compound; space group; case; theory; remark; result
NiZn2; P-3m1, No. 164; -; PBEsol+DMFT; -; "largest long-lived d-shell local moment in the paramagnetic state 0.119 μB; maximum equal-time d-shell moment 0.926 μB; m*/m_band 1.403"
In6N5P; P31m, No. 157; -; PET-MAD-S 1.6+D3(BJ) (machine-learned potential); -; "G_VRH 48.32 GPa; Hill Young's modulus E_H 128.3 GPa; elastic modulus C11 195.3 GPa; elastic modulus C12 94.79 GPa; elastic modulus C13 83.54 GPa; elastic modulus C33 205.9 GPa"
WIr4Al3; P4/mmm; -; GGA-PBEsol; -; formation energy from the elements -0.75 eV/atom
D022 VPt3; I4/mmm, No. 139; ε = +1.5% along [110], all other strain components zero; PBEsol+DMFT; -; calculated band gap 0.00 eV
RbCs2P; Fm-3m, No. 225; -; GGA-PBEsol; -; volume 37.5 A^3/atom
HfSiSe4; I41/amd, No. 141; -; GGA-PBEsol; doubtful; "direction-averaged optical dielectric constant 11.64; directionally averaged long-wavelength refractive index 3.411"
PtAl3; R-3m, No. 166; -; HSE12s; -; calculated band gap 0.00 eV
SnSi2Ge3; Cm; +1% biaxial strain in the (001) plane; GGA-PBEsol; -; lowest Γ-point phonon frequency excluding acoustic modes (imaginary reported as negative) 62.41 cm^-1